Simulation summary

formula & case & functional & remark & result \\
\hline
gaseous CrOBr2⁺ & doublet, cation of: dibromooxochromium & ωB97X-D3(BJ) & - & ZPE 0.146 eV \\
gaseous Ti(NMe2)(OH)2 & name: (dimethylamido)dihydroxotitanium & ωB97X-D3(BJ) & - & ZPE 2.922 eV \\
gaseous SiCpCl3⁺ & doublet, cation of: trichloro(cyclopentadienyl)silane & ωB97X-D3(BJ) & - & ZPE 2.446 eV \\
gaseous RhBr(CO)2⁺ & doublet, cation of: bromodicarbonylrhodium & ωB97X-D3(BJ) & - & ZPE 0.470 eV; harmonic wavenumber of the lowest-frequency vibration 62 cm^-1; highest harmonic vibrational frequency 2316 cm^-1 \\
gaseous AlCl2(StBu)⁻ & doublet, anion of: (tert-butanethiolato)dichloroaluminium & ωB97X-D3(BJ) & - & ZPE 3.461 eV \\
gaseous Cu(OMe)⁻ & doublet, anion of: methoxocopper & ωB97X-D3(BJ) & - & ZPE 1.070 eV; harmonic wavenumber of the lowest-frequency vibration 80 cm^-1; highest harmonic vibrational frequency 2882 cm^-1 \\
gaseous IF2⁻ & singlet, anion of: iodine difluoride & ωB97X-D3(BJ) & - & ZPE 0.077 eV \\
gaseous SiBr(OMe)2⁻ & singlet, anion of: bromodimethoxosilicon & ωB97X-D3(BJ) & - & ZPE 2.334 eV \\
gaseous Ti(C5Me5)(OMe)⁻ & doublet, anion of: methoxo(pentamethylcyclopentadienyl)titanium & ωB97X-D3(BJ) & a ground state's spin is unsure; more diffuse functions might bind the anion more & ZPE 7.141 eV \\
gaseous WOBr⁻ & triplet, anion of: bromooxotungsten & ωB97X-D3(BJ) & a ground state's spin is unsure & ZPE 0.078 eV \\
gaseous Mo(allyl)2⁻ & quartet, anion of: bis(allyl)molybdenum & ωB97X-D3(BJ) & a ground state's spin is unsure & ZPE 3.709 eV \\
gaseous TaCl3I⁺ & singlet, cation of: trichloroiodotantalum & ωB97X-D3(BJ) & - & ZPE 0.139 eV; harmonic wavenumber of the lowest-frequency vibration 94 cm^-1; highest harmonic vibrational frequency 476 cm^-1 \\
gaseous BiBr⁺ & doublet, cation of: bismuth monobromide & ωB97X-D3(BJ) & - & ZPE 0.018 eV; vibrational constant ω_e 294 cm^-1 \\
gaseous Nb(NtBu)Br3⁻ & doublet, anion of: tribromo(tert-butylimido)niobium & ωB97X-D3(BJ) & - & ZPE 3.508 eV \\
gaseous CF3CF2CHF2⁻ & doublet, much stretched, anion of: 1,1,1,2,2,3,3-heptafluoropropane & ωB97X-D3(BJ) & the ion is at best metastable & ZPE 1.243 eV \\
gaseous PbH4⁺ & doublet, in loosely held pieces, cation of: lead tetrahydride & ωB97X-D3(BJ) & - & ZPE 0.636 eV; harmonic wavenumber of the lowest-frequency vibration 174 cm^-1; highest harmonic vibrational frequency 4202 cm^-1 \\